DFT results

[rev-vdW-DF2] Ru(acac)3* → Ru(acac)2* + acac* step on ruthenium (0001) bearing 5.7 adsorbed NH per nm², 1.59 nm² cell, acac: acetylacetonate (remark: this method missed its lab check on clean surfaces' barriers; the barrier may be far too high, as the path may not begin at the reactant's lowest pose; any barrier to entering the layer is left out; DFT didn't follow the whole path): transition-state energy relative to the gas-phase reactant = -1.40 eV
[DFT-PBEsol] amorphous HfO2 with a surface OH density of 6.7 nm⁻², band of the O-H stretch of OH bonded to two Hf (one mode per cell) at the reacting site after the step O-H* + MoO2Cl2 → O-MoO2Cl* + HCl, cell covering 1.2 square nanometres (remark: such values missed their lab check in r2SCAN+rVV10; one small patch, and a learned potential made the glass; the product may have lower forms): vibrational frequency in the harmonic approximation = 3702 cm^-1
[DD-PBE0 on HSE06 geometries] β-trisilicon tetranitride, iridium interstitial defect, charge -2, spin 1/2, about C3h symmetry, nucleus: N with 3 Si at 1.73 to 1.75 Å, 5.42 Å from the atom with the most spin, mean of 6 alike (remark: this charge is never the stable one): isotropic hyperfine parameter A_iso of ¹⁴N = 0.80 MHz, ¹⁴N dipolar HFCC A_dip (A∥ = A_iso + 2A_dip) = 0.10 MHz, C_Q(¹⁴N) = -2.45 MHz, Voronoi spin population of the atom = 0.002 electrons
[HSE06 on r²SCAN geometries] a-GaZnO (Ga:Zn = 1:1), Ga atom (bonded to 4 O; 2.60 Å from the defect) at interstitial H (charge +1; as a hydroxyl; nearest metals Zn at 2.3 Å, Ga at 2.3 Å, Zn at 2.4 Å, Ga at 2.6 Å and Ga at 2.6 Å) (remark: such values missed their lab check; a learned potential made the glass): gallium-71 quadrupolar coupling C_Q = -15.7 MHz